DFT results

AlAs, C atom occupying an As lattice site, 1 in every 16 substituted
functional: r2SCAN
lattice constant a: 5.600 angstrom
average distance from the impurity site to the 4 nearest atoms: 1.999 angstrom
volumetric strain based on volume per atom: -4.002 %

InMg10As [Amm2], Cd atom occupying a Mg lattice site (site 6 of 7), 10% Cd doping
functional: PBEsol
lattice constant a: 9.969 angstrom
lattice parameter b: 3.270 angstrom
cell length c: 15.89 angstrom
average distance from the impurity site to the 12 nearest atoms: 3.104 angstrom
volumetric strain based on volume per atom: -0.959 %

Sn5Ge2Si5 [Pmm2]
functional: PBEsol
lattice constant a: 4.169 angstrom
lattice parameter b: 4.202 angstrom
cell length c: 17.85 angstrom

GeSi7 [R3m]
functional: PBEsol
lattice constant a: 3.865 angstrom
cell length c: 37.78 angstrom

AlInCu2O4 [R-3m], Cd atom occupying an In lattice site, 1 in every 4 substituted
functional: PBEsol
lattice constant a: 3.064 angstrom
cell length c: 34.71 angstrom
average distance from the impurity site to the 6 nearest atoms: 2.212 angstrom
volumetric strain based on volume per atom: -0.025 %

Ga2Al2SbAs3 [C2]
functional: PBEsol
lattice constant a: 8.189 angstrom
lattice parameter b: 11.58 angstrom
cell length c: 4.090 angstrom

Sn2PbZn3P6 [P-4m2]
functional: PBE
lattice constant a: 4.076 angstrom
cell length c: 17.09 angstrom

GeSi3O8 [P-4], B atom occupying a Si lattice site (site 1 of 2), 1 in every 6 substituted
functional: PBEsol
lattice constant a: 4.843 angstrom
cell length c: 7.390 angstrom
average distance from the impurity site to the 4 nearest atoms: 1.463 angstrom
volumetric strain based on volume per atom: -5.632 %

GeSi5C5Sn [P3m1]
functional: PBEsol
lattice constant a: 3.219 angstrom
cell length c: 16.75 angstrom

Bi2GaIn [R-3m], Zn atom occupying an In lattice site, 1 in every 7 substituted
functional: PBE
lattice constant a: 4.254 angstrom
cell length c: 22.05 angstrom
average distance from the impurity site to the 6 nearest atoms: 2.974 angstrom
volumetric strain based on volume per atom: -1.511 %

YBe2N2Br [P-6m2], Te atom occupying a Br lattice site, 1 in every 4 substituted
functional: r2SCAN
lattice constant a: 3.097 angstrom
cell length c: 9.077 angstrom
average distance from the impurity site to the 2 nearest atoms: 2.403 angstrom
volumetric strain based on volume per atom: 0.420 %

MoTiS2Se2 [P3m1]
functional: PBE+D3(BJ)
lattice constant a: 3.286 angstrom
cell length c: 12.18 angstrom